Formula, Symmetry, Case, Theory, Remark, Result
InZnLa2(110) slab, P4/mmm, 10.6-Å-thick slab, r²SCAN, "doubtful: the cells may differ in a second way, such as a distortion that only some of them made, so their differences needn't come from the stated change", mean density of states in a window of roughly ±0.2 eV centred on EF 0.804 states/eV per atom
Mo2WNb3, Cm, -, r²SCAN, -, mean density of states in a window of roughly ±0.2 eV centred on EF 0.596 states/eV per atom
Al3Cu2Sr4, C2/m, -, r²SCAN, -, mean density of states in a window of roughly ±0.2 eV centred on EF 0.620 states/eV per atom
ReZrS4, C2/m, "2D form, 3-layer stack", LDA, -, mean density of states in a window of roughly ±0.2 eV centred on EF 0.412 states/eV per atom
CaSbF6(10-10) slab, R-3, 8.7-Å-thick slab, PBEsol, "doubtful: the cells may differ in a second way, such as a distortion that only some of them made, so their differences needn't come from the stated change", mean density of states in a window of roughly ±0.2 eV centred on EF 0.138 states/eV per atom
RuBe2(10-10) slab, P63/mmc, 3.7-Å-thick slab, MS-PBEl, -, mean density of states in a window of roughly ±0.2 eV centred on EF 0.607 states/eV per atom
CoCr2B2(101) slab, P4/mbm, 6.5-Å-thick slab, HISS, -, mean density of states in a window of roughly ±0.2 eV centred on EF 0.161 states/eV per atom; spin polarization P close to the Fermi level 11.21 %; highest spin magnetic moment among all atomic sites 3.501 μ_B
Au2Pd2Mo, P-3m1, -, r²SCAN, -, mean density of states in a window of roughly ±0.2 eV centred on EF 0.728 states/eV per atom